Computed values

orthorhombic TaVAsP (#44)
functional: PET-OMat-S (machine-learned potential)
lowest q = 0 optical phonon frequency ν_opt (minus sign if imaginary): 136.7 cm⁻¹

orthorhombic AuSn2 (#58), +4.5% biaxial strain in the (010) plane
functional: BEEF-vdW
remark: doubtful: it relaxed to a cell whose proportions differ from the given one's by over 8%
lowest q = 0 optical phonon frequency ν_opt (minus sign if imaginary): 30.80 cm⁻¹

BaTa2O6 (P-31m)
functional: DFT (r2SCAN)
lowest q = 0 optical phonon frequency ν_opt (minus sign if imaginary): 26.68 cm⁻¹
lattice thermal conductivity (κxx + κyy + κzz)/3 at 300 K: 3.833 W/m-K
phonon thermal conductivity perpendicular to the c-axis at 300 K: 4.675 W/m-K
lattice thermal conductivity in the c direction at 300 K: 2.148 W/m-K
Tr(κL)/3 at 300 K with zero isotopic mass variance: 3.837 W/m-K

triclinic CuSeO3 (#2), at 8 GPa
functional: rVV10
remark: not the ground state
lowest q = 0 optical phonon frequency ν_opt (minus sign if imaginary): 63.91 cm⁻¹